Calculated properties

At the r²SCAN on r²SCAN+rVV10 geometries level, a surface In atom (bonded to 4 O, and to F of the adsorbate; 1.2 Å below the adsorbate-free surface's top heavy atom) beside reacted MoF6 (split into F5MoO (with O from the slab, on In) and F (on In)) on fluorinated bixbyite In2O3(111), with 3.4 bridging F per nm² (coverage 0.56 per nm²) (remark: other products may be lower) shows a Bader atomic charge q(In) in the electronic ground state of 1.97 e and a net Bader charge of the core-ionized indium atom, core-hole charge included of 2.41 e.